DFT results

(101) zircon-type lutetium arsenate surface, Lu termination above 2 O, from the bulk band edges
functional: HSE06
E_vac − E_CBM: 1.19 eV

α-quartz silica (P3221, trigonal), nearest-neighbor Al_Si–S_O pair
functional: r²SCAN
remark: Al_Si–S_O(+3) may not be converged
(3+/2+) charge transition level above the VBM: -0.62 eV

Al2SiTe (I-42d), Mn on Al's site, in the growth that favours it most
functional: r2SCAN+rVV10 with HSE06 band edges
remark: further charges may be stable
E_form (EF at midgap): 1.83 eV

chalcopyrite lithium aluminum telluride, point defect V_Al
functional: HSE06
(2-/3-) charge transition level above the VBM: 1.99 eV
(2-/3-) charge transition level below the CBM: 1.09 eV